Q: What does r2SCAN give for the (10-14) surface plane of Sc3HfH8 (R-3m, rhombohedral)?
A: The E_vac − E_F is 3.18 eV.

Task: estimate the r2SCAN result for the (111) surface plane of Th2NiC (Cmcm, orthorhombic) (no spin).
Answer: E_vac − E_F 2.89 eV

Task: estimate the r2SCAN result for the (100) surface plane of TaRu3B (Pm-3m, cubic).
Answer: E_vac − E_F 4.10 eV

Q: What does r2SCAN give for the (111) surface plane of Co2HfGe (Fm-3m, cubic)?
A: The E_vac − E_F is 4.79 eV.